formula	symmetry	theory	remark	lowest plasmon energy (best-conducting or mean polarization) [eV]
Li₂B	No. 160	r2SCAN+rVV10, for the best-conducting or the mean polarisation	-	5.98
NbWO₄	No. 109	r2SCAN, for the best-conducting or the mean polarisation	above a zero of ε1 at 1.88 eV that is too damped to count	11.27
hexagonal W₂N₃	-	r2SCAN, for the best-conducting or the mean polarisation	above a zero of ε1 at 1.01 eV that is too damped to count	15.93
Ga₄Hf₄N₄S₃	No. 164	r2SCAN+rVV10, for the best-conducting or the mean polarisation	above a zero of ε1 at 0.73 eV that is too damped to count	17.17
LaBiTe5	Cmcm	r2SCAN+D4, for the best-conducting or the mean polarisation	above a zero of ε1 at 1.33 eV that is too damped to count	15.84
GaSnSe	No. 164	r2SCAN, for the best-conducting or the mean polarisation	above a zero of ε1 at 1.06 eV that is too damped to count	14.87
Ba₂Pd	No. 136	r2SCAN, for the best-conducting or the mean polarisation	above a zero of ε1 at 0.28 eV that is too damped to count	5.61
BaPd	No. 194	r2SCAN, for the best-conducting or the mean polarisation	above a zero of ε1 at 1.30 eV that is too damped to count	8.24
SrY₅P₂S₄	No. 194	r2SCAN, for the best-conducting or the mean polarisation	-	1.92
K₁₂WO₆	No. 147	r2SCAN, for the best-conducting or the mean polarisation	-	2.31
Na₄Li₈Sn₃Sb	No. 139	r2SCAN, for the best-conducting or the mean polarisation	-	1.77
Sc₂Ti₅Ge₂N₁₀	No. 10	r2SCAN+rVV10, for the best-conducting or the mean polarisation	-	1.80